## chalcopyrite CuBSe2
r²SCAN results
aa component of the lattice thermal conductivity tensor at 300 K (BTE with r2SCAN force constants): 6.92 W/(m K)
b-axis lattice thermal conductivity at 300 K from the Boltzmann transport equation with r2SCAN: 6.92 W/(m K)
lattice thermal conductivity along [001] at 300 K obtained by solving the BTE with r2SCAN force constants: 7.93 W/(m K)
phonon MFP at 50% of cumulative κ_L at 300 K from the Boltzmann transport equation with r2SCAN: 100.3 nm
isotropic average of the lattice thermal conductivity tensor at 300 K without isotopic disorder (phonon Boltzmann equation, r2SCAN meta-GGA): 7.52 W/(m K)
4-phonon to total scattering rate ratio for heat-carrying modes (phonon BTE, r2SCAN, 300 K): 7.0 %

## Ti3GeO8 (C222)
r²SCAN results
modulus of rigidity (G): 69 GPa
Young's modulus of elasticity: 185 GPa

## Al3O3(PO4) (R3m, No. 160), (01-11) surface plane
r²SCAN results
remark: may be polar
γ_surf: 1.8 J m⁻²

## 1:2 ordered perovskite Ba3ZnTa2O9
r2SCAN+rVV10 results
ΔE_f: -3.2 eV atom⁻¹

## NbVO4 (C2/m, No. 12)
r2SCAN+U results
modulus of rigidity (G): 62 GPa
Young's modulus of elasticity: 167 GPa

## chalcopyrite CdGeAs2 (I-42d, No. 122)
HSE06+D3 results
volume per atom: 24 Å³/atom

## V3Fe (Pm-3n, No. 223), (211) surface plane, spin polarization neglected
GGA-PBEsol results
γ_surf: 3.4 J m⁻²

## ordered MoTe0.5Se1.5 (Pbcm, No. 57), (010) surface plane
r2SCAN+rVV10 results
E_vac − E_VBM: 5.2 eV

## MgTaRu2 (Fm-3m)
r²SCAN results
modulus of rigidity (G): 96 GPa
Young's modulus of elasticity: 251 GPa

## BSb (F-43m, No. 216), (100) surface plane
r²SCAN results
remark: may be polar
γ_surf: 1.2 J m⁻²

## AgAlTeS (Cc, No. 9)
HSEsol results
electronic dielectric constant: 6.36
lowest optical phonon frequency at Γ: 39 cm-1
maximum zone-center phonon frequency with LO-TO splitting: 470 cm-1

## C54 TiGe2 (Fddd)
r²SCAN results
λ⟨ω²⟩ (r2SCAN, with any SOC correction): 165 meV²
ω_ln: 20.4 meV

## Na2GeS3 (P21/c, No. 14)
Boltzmann equation in the hybrid HSE06 results
HSE06 BTE fraction of phonon thermal conductivity arising from intermode tunneling at 300 K: 26.81 %
lattice thermal conductivity anisotropy ratio κ_max/κ_min at 300 K (BTE, HSE06): 1.60
lowest principal lattice thermal conductivity κ_lat at T = 300 K with the HSE06 hybrid functional: 0.639 W/(m K)
average phonon linewidth-to-frequency ratio at 300 K from the Boltzmann transport equation with HSE06: 7.60 %
average κ_L at 300 K (HSE06, BTE): 0.82 W/(m K)

## HfVB4 (P6/mmm, No. 191), (10-13) surface plane
r²SCAN results
γ_surf: 2.9 J m⁻²

## wurtzite-stannite Cu2HgSiS4
HSE results
theoretical E_g: 1.6 eV

## Mg2HgCdS4 (I-42m)
Boltzmann equation in r2SCAN results
r2SCAN coherence fraction κ_C/(κ_P + κ_C) at 300 K: 3.34 %
max-to-min anisotropy ratio of the phonon thermal conductivity at 300 K from r²SCAN BTE calculations: 2.24
minimum over directions of the lattice thermal conductivity κ_l at 300 K from r2SCAN Boltzmann transport: 2.16 W/(m K)
mean fractional phonon linewidth ⟨Γ/ω⟩ at T = 300 K from r²SCAN: 2.3 %
directionally averaged lattice thermal conductivity κ_L at 300 K from the r2SCAN phonon BTE: 3.95 W/(m K)